{"formula": "chlorinated α-Al2O3(0001), with 5.1 terminal Cl and 5.1 bridging OH per nm²", "case": "recoil ejection of OH from the surface, kick along the outward normal to the group OH as a whole, which has 3 O-Al bonds to the surface and whose O lies 2.63 Å below the highest atom, 1.37 nm² cell at 0 K, one trajectory after a recoil of 10.66 eV", "xc": "r2SCAN molecular dynamics", "change in OH height from 0 to 63.67 fs [Å]": 3.53, "change in OH height from 0 to 78.91 fs [Å]": 4.03, "change in OH height from 0 to 94.5 fs [Å]": 4.52}